transition-state theory on rev-vdW-DF2//r2SCAN+rVV10 gives MoO2Br2 adsorbed on a full inhibitor layer of acetylacetone (enol) (bound by Hacac → C5H7O2* + ½ H2; 3.3 per nm²), less one molecule per cell, on bare Mo(110) surface (1.54 nm² cell, gas at 10 Pa) (remark: not checked against measurements; with estimated vibrations) a log10 of the equilibrium fractional coverage by the intact molecule, ignoring reactions (400 °C) of 0.0.
HSE06 + transition-state theory with a kT/h prefactor predicts that a single oxygen vacancy near the interface between (100)-oriented orthorhombic Hf₀.₅Zr₀.₅O₂ and the amorphous SiO₂ beneath it (5.0 Å into the amorphous SiO2 from interface 1, total charge 0, reaction: Si-Si + H2O → Si-OH + H-Si) (remark: one path at one site in one model; may include a change elsewhere in the stack; the products have a lower arrangement; not checked against measurements) has a log10 of the zero-point-corrected reverse rate per second (at 125 °C) of -17.6 and a log10 of the zero-point-corrected reverse rate per second (at 400 °C) of -4.9.
HSE06 (relaxed in HSE06) gives interstitial O in amorphous Ga-Zn oxide (Ga:Zn = 5:1) (at a site where it rests at charge 0 as a peroxide ion, with O bonded to Ga at 1.87 Å, and O bonded to Ga at 1.87 Å, Ga at 2.11 Å) (remark: a learned potential made the glass; not checked against measurements, and a related check on crystals missed; one site in one model; includes a lasting rearrangement of the glass) a transition level below conduction band (0/-1) of 1.55 eV, a transition level below conduction band (-1/-2) of 2.28 eV, a transition level above valence band (0/-2) of 1.74 eV, a transition level above valence band (0/-1) of 2.11 eV and a transition level above valence band (-1/-2) of 1.38 eV.
r2SCAN-D4/SMD//B3LYP-D4 predicts that the aqueous cleavage of the Si-O bond of Si(OSiH3)2(CH3)-OSiH3 (a cluster model of a low-k organosilicate) by water (helped by NH4⁺) (3 further explicit waters, etchant at 1 mol/L, associative path) (remark: this method missed its lab check) has a Gibbs energy barrier at 25 °C (largest rise from the reactants or any minimum reached first) of 104.5 kJ/mol and a log10 of the Eyring rate per bond in s⁻¹ (25 °C, 1 mol/L of etchant) of -5.5.
ωB97M(2)//PBE0-D3(BJ) gives the gas-phase reaction SeH(NHMe) → Se + MeNH2 (remark: not checked against measurements; the products need a change of spin) an activation enthalpy at 298 K (one step) of 147.8 kJ/mol.
PBEsol gives the band of the symmetric Si-H stretch of SiH2 bonded to two Si (one mode per cell) at the reacting site before the step SiH2* → Si* + H2(g) (bridging the two atoms of one dimer (Si and Si)) on otherwise clean Si(001)-(2×1) surface (2.4 nm² cell) (remark: not checked against measurements; rough, from few k-points) an infrared intensity (per cell, summed over both in-plane directions) of 0.1 km/mol.
r2SCAN ΔSCF predicts that the V_N-Si_B associate in cubic B1 N1 (No. 216) (charge +2, atom: Si with 3 N at 1.74 Å, part of the defect) (remark: such values missed their lab check; the frozen core may make Si's shifts 10 to 20% too large) has a core-level Si 2p binding-energy shift (relative to Si on B's site at charge +1) of 0.04 eV, an initial-state part of the Si 2p shift (relative to Si on B's site at charge +1) of 0.65 eV and a final-state (screening) part of the Si 2p shift (relative to Si on B's site at charge +1) of -0.61 eV.
r2SCAN-D4//ωB97X-D3(BJ) predicts that the gas-phase dissociative electron attachment e⁻ + Ni(OH)(acac) → Ni(acac)⁻ + OH (acac: acetylacetonato) (remark: not checked against measurements) has a thermochemical threshold energy at 0 K of 3.19 eV.
CCSD(T)//ωB97X-D3(BJ) gives GeFI₃ → GeFI₂ + I (gas phase) (remark: not checked against measurements) a bond dissociation energy at 0 K of 2.40 eV.
HSE06 gives a Si vacancy with added 2 H near the interface of Si3N4 on Si(001) (3.8 Å into the Si from interface 1) (remark: one site in one model; one charge is only metastable; this method missed its lab check) a transition level above valence band of Si (-1/-2) of 1.29 eV.
r2SCAN on r2SCAN+rVV10 geometries predicts that intact adsorbed SiH2Cl2 on Ru(0001) with one hcp-bound O atom per four top-layer Ru atoms (2×2 periodicity) (coverage 0.99 per nm²) (remark: at best metastable, as a reacted form is lower) has a work function with the adsorbate of 4.90 eV.
r2SCAN + T-matrix and Boltzmann transport predicts that the O vacancy in α-Al₂O₃ (neutral, 1e20 defects/cm³, averaged over directions) (remark: this method missed its lab check; a lower structure may have been missed; this charge state may not be the stable one) has a reduction of the lattice thermal conductivity at 300 K of 10 % and an added thermal resistivity at 300 K of 2.9 m K/kW.